Calculated properties

Calculations on ordered Ta0.5Nb0.5S4 (space group P422, no. 89) with GGA-PBEsol yield an elastic stiffness constant C33 of 180.4 GPa and an elastic stiffness constant C44 of 41.69 GPa.
Calculations on LaLuO3 (space group P3m1) (on the lattice of LaScO3) with r²SCAN yield an elastic stiffness constant C33 of 195.2 GPa, an elastic stiffness constant C44 of 87.55 GPa, a ν_VRH of 0.374, a longitudinal sound speed in the polycrystalline material of 5.222 km s⁻¹, a shear sound speed (polycrystalline) of 2.340 km s⁻¹ and a Debye characteristic temperature from elastic data of 326.9 K.